Calculated properties

HfTiGe2Si2 (F222), (110) surface, 8.7 Å film by DFT-PBE -> density of states within about 0.2 eV of the Fermi level 0.519 states/eV per atom
orthorhombic RbCdHg3As3 (Pmm2) by DFT-PBE -> volume 27.5 Å³/atom
cubic LaB6 (lanthanum hexaboride) (Pm-3m), substitutional Al on the B site, 1 in 24 by DFT-PBEsol -> density of states within about 0.4 eV of the Fermi level 0.133 states/eV per atom
TlSbPBr (R3m), neutral Tl-on-Sb antisite, 28-atom cell by DFT-PBEsol -> density of states within about 0.4 eV of the Fermi level 0.177 states/eV per atom
monoclinic CoPtCu5(010) (Cm), 3.9 Å film by DFT-PBEsol -> work function 4.73 eV
fluorite-type iron disilicide(111), 12.4 Å film by RPBE (remark: doubtful: it includes the strain energy of another functional's geometry) -> surface energy 1.22 J/m2
monoclinic BiSb (bismuth antimonide) (P2/m), (001) face, 6.4 Å film by PBE+D3(BJ) (remark: doubtful: the k-points may have missed a band edge, or a crossing of bands) -> electron affinity 3.42 eV
orthorhombic ZrO2 (zirconia) (Ccce), substitutional Y on the Zr site, under +2% of biaxial strain in the (110) plane, 1 in 8 by PET-OMat-S (machine-learned potential) (remark: doubtful) -> substitution energy 2.06 eV
V2CoNiSi2 (P-4m2) by DFT-r2SCAN -> largest spin moment on one atom 0.552 μB
hexagonal LaAu2(10-11) (P6/mmm), 10.8 Å film by DFT-PBEsol -> surface energy 0.85 J/m2
WMoTe3Se, atomically thin sheet by optB88-vdW -> calculated band gap 0.00 eV
rhombohedral Zr2CSe (R-3m), neutral antisite Se on the C sublattice, 28-atom cell, from the pure elements by DFT-PBE (remark: doubtful: it includes the strain energy of another functional's geometry) -> formation energy 1.82 eV
antifluorite lithium sulfide, neutral Li monovacancy, 48-atom cell, S-rich by DFT (LDA) -> formation energy 1.31 eV
cubic MnCo3(111) (Pm-3m), 5.9 Å film by DFT-PBEsol (remark: doubtful) -> density of states within about 0.2 eV of the Fermi level 1.722 states/eV per atom
monoclinic InAl2N3 (Cm), neutral Al monovacancy (site 2 of 4), 36-atom cell by HSE06@PBE -> calculated widest gap near the Fermi level 1.020 eV, calculated gap between filled and empty levels 0.458 eV, net spin moment of the cell 2.999 μB, largest spin moment on one atom 0.231 μB
AgCd (P-6m2), (11-20) surface, 10.5 Å film by DFT-PBE (remark: doubtful) -> density of states within about 0.2 eV of the Fermi level 0.340 states/eV per atom